* W3Ta2NbAl2 (Pm): r²SCAN mean distance from the Nb site to its 14 nearest neighbours 2.947 Å
* Ta₂Nb₄FeIr (Pm): GGA-PBEsol mean distance from the Nb site to its 14 nearest neighbours 2.948 Å